DFT results

HSE06 on r2SCAN geometries run on glassy Ga2O3, Ga atom (neighbours O at 1.91, 1.91, 1.96 and 2.01 Å; H at 1.57 Å; nearest metal Ga at 2.77 Å; 1.57 Å from the defect) at an O vacancy with one H 2.1 Å away (charge -1; as H on metal; the missing O was bonded to 3 Ga; the metals nearest to the vacant site are Ga at 1.4 Å, Ga at 1.6 Å, Ga at 2.2 Å, Ga at 3.2 Å and Ga at 3.6 Å) (remark: such values missed their lab check; a learned potential made the glass; metals trap two of the electrons) finished: C_Q(⁷¹Ga) = -21.7 MHz, EFG tensor asymmetry = 0.60
HSE06 on r2SCAN geometries run on In-Ga-Zn oxide (amorphous, 3:1:1 metal atomic ratio), Ga atom (bonded to 5 O; 3.23 Å from the defect) at an O vacancy with one H 4.0 Å away (charge -1; as H on metal; the missing O was bonded to 2 In and 2 Zn; the metals nearest to the vacant site are Ga at 1.6 Å, In at 1.6 Å, Zn at 2.1 Å, Ga at 3.2 Å and Zn at 3.4 Å) (remark: such values missed their lab check; a learned potential made the glass; it may ionize in a larger cell; metals trap two of the electrons, and in HSE06 such forms are almost never as stable as charge +1) finished: C_Q(⁷¹Ga) = -16.3 MHz
LAK on r2SCAN geometries run on In-Ga-Zn oxide (amorphous, 1:4:1 metal atomic ratio), Ga atom (bonded to 4 O; 3.94 Å from the defect) at interstitial H (charge +1; as a hydroxyl; nearest metals Ga at 2.4 Å, In at 2.7 Å, Ga at 3.0 Å, Zn at 3.1 Å and Ga at 3.4 Å) (remark: such values missed their lab check; a learned potential made the glass) finished: C_Q(⁷¹Ga) = 17.2 MHz
HSE06 on r2SCAN geometries run on amorphous Ga-Zn oxide (Ga:Zn = 5:1), Ga atom (bonded to 5 O at 1.85 to 2.05 Å), defect-free, quenched sample 5 (remark: such values missed their lab check; a learned potential made the glass) finished: C_Q(⁷¹Ga) = -18.4 MHz
HSE06 on r2SCAN geometries run on In-Ga-Zn oxide (amorphous, 2:3:1 metal atomic ratio), Ga atom (bonded to 4 O at 1.80 to 1.91 Å) (the higher in coupling of 2 such), melt-quench model no. 4, without defects (remark: such values missed their lab check; a learned potential made the glass) finished: C_Q(⁷¹Ga) = -12.3 MHz
r2SCAN run on non-crystalline Ga-Zn oxide of metal composition Ga:Zn = 2:1, Ga atom (with a share of the trapped electrons; neighbours O at 1.91, 1.94, 1.96 and 2.05 Å; nearest metal Zn at 2.59 Å; 1.55 Å from the defect) at an O vacancy (charge 0; the missing O was bonded to 2 Ga and 1 Zn; nearest metals Zn at 1.5 Å, Ga at 1.6 Å, Ga at 1.8 Å, Ga at 3.1 Å and Ga at 3.3 Å) (remark: such values missed their lab check; a learned potential made the glass; the sign means little, as η is near 1) finished: C_Q(⁷¹Ga) = -10.4 MHz, EFG tensor asymmetry = 0.94
r2SCAN run on non-crystalline Ga-Zn oxide of metal composition Ga:Zn = 1:1, Ga atom (bonded to 4 O at 1.82 to 1.89 Å) (the lower in coupling of 2 such), melt-quench model no. 6, without defects (remark: such values missed their lab check; a learned potential made the glass) finished: C_Q(⁷¹Ga) = 14.8 MHz, EFG tensor asymmetry = 0.41
HSE06 on r2SCAN geometries run on non-crystalline In-Ga oxide of metal composition In:Ga = 1:5, Ga atom (bonded to 4 O; 4.00 Å from the defect) at an O vacancy (charge +2; the missing O was bonded to 1 In and 2 Ga; nearest metals Ga at 2.1 Å, Ga at 2.3 Å, In at 2.4 Å, Ga at 3.1 Å and Ga at 3.2 Å) (remark: such values missed their lab check; a learned potential made the glass; includes a lasting rearrangement of the glass) finished: C_Q(⁷¹Ga) = -13.3 MHz
HSE06 on r2SCAN geometries run on amorphous In-Ga-Zn oxide (In:Ga:Zn = 1:1:4), Ga atom (bonded to 4 O at 1.84 to 1.88 Å) (the higher in coupling of 2 such), defect-free, quenched sample 6 (remark: such values missed their lab check; a learned potential made the glass) finished: C_Q(⁷¹Ga) = 15.7 MHz
r2SCAN run on amorphous In-Ga oxide (In:Ga = 2:1), Ga atom (bonded to 5 O; 3.65 Å from the defect) at interstitial H (charge +1; as a hydroxyl; nearest metals In at 2.6 Å, In at 2.8 Å, In at 2.8 Å, Ga at 3.3 Å and In at 3.6 Å) (remark: such values missed their lab check; a learned potential made the glass) finished: C_Q(⁷¹Ga) = -16.8 MHz, EFG tensor asymmetry = 0.79
LAK on r2SCAN geometries run on non-crystalline In-Ga oxide of metal composition In:Ga = 1:1, Ga atom (bonded to 5 O; 3.31 Å from the defect) at interstitial H (charge -1; as H on metal; nearest metals Ga at 1.6 Å, In at 2.0 Å, Ga at 2.7 Å, In at 2.7 Å and Ga at 3.3 Å) (remark: such values missed their lab check; a learned potential made the glass; usually not the lowest form at this charge) finished: C_Q(⁷¹Ga) = 12.0 MHz
HSE06 on r2SCAN geometries run on In-Ga-Zn oxide (amorphous, 1:3:2 metal atomic ratio), Ga atom (bonded to 4 O; 2.67 Å from the defect) at interstitial H (charge +1; as a hydroxyl; nearest metals Ga at 2.4 Å, Zn at 2.6 Å, Ga at 2.7 Å, Ga at 2.9 Å and Zn at 3.0 Å) (remark: such values missed their lab check; a learned potential made the glass) finished: C_Q(⁷¹Ga) = 16.6 MHz